Calculated properties

compound, symmetry, method, calculated E_gap [eV]
AgCuCdSnS4, I-4, hybrid DFT (HSE06), 1.19